First-principles data

Crystal & Symmetry & System & Method & Remark & Result \\
\hline
HfSSe & - & $\mathrm{v_{Hf}}^{×}$ center (next to 4 S and 2 Se) in a sheet, 27 atoms/cell & SCAN & doubtful & electron affinity 4.83 eV \\
In$_{3}$AgNi & P3m1 & - & GGA-PBE & - & formation energy -0.05 eV/atom \\
geikielite (TiMgO$_{3}$) & - & (0001) surface, slab thickness = 18.7 Å & vdW-DF-cx & - & electron affinity 2.38 eV \\
ZnSnSe$_{2}$ & R3m & two-dimensional structure, 2-layer-thick film & PBE+D3 & - & calculated band gap 0.55 eV \\